First-principles data

According to DFT-PBEsol, ZnCr2TeSe3 (R-3m) has a net magnetization of 0.85 μB/atom.